Formula & Space group & Functional & E$_{f}$ [eV per atom] \\
\hline
Ti2SiSbTe2 & P-4m2 & optB88-vdW & -0.4 \\